Within PBEsol on r2SCAN+rVV10 geometries, a perovskite cell of 8 KTaO3 units with 6 of its potassium atoms replaced by sodium (one quasi-random cell, stress-free, space group P42mc, pseudocubic axes a ≤ b ≤ c) (remark: not checked against measurements) is found to have a mean Born effective charge of Ta along a of 8.41 e, a mean Born effective charge of Ta along b of 8.49 e, a mean Born effective charge of Ta along c of 8.49 e, a mean Born effective charge of O along a of -3.17 e, a mean Born effective charge of O along b of -3.20 e and a mean Born effective charge of O along c of -3.20 e.